r2SCAN run on CuAl2 (I4/mcm, tetragonal), Sn-for-Al substitution finished: Sn magnetic moment = 0.0 Bohr magnetons, relaxation volume = 8.8 Å3, shortest Sn-Cu interatomic distance = 2.65 Å, shortest Sn-Al interatomic distance = 2.75 Å